magnesium tin oxide MgSn$_3$O$_4$ [Cm, monoclinic], atomically thin sheet, 1 monolayer; r²SCAN+D3(BJ)-ATM (remark: doubtful); valence band maximum below the vacuum level 3.4 eV
Pt$_4$SeS$_7$, V$_\text{Pt}^{0}$ (next to 6 S) in a sheet, simulation box of 36 atoms; GGA-PBEsol (remark: doubtful); valence band maximum below the vacuum level 6.1 eV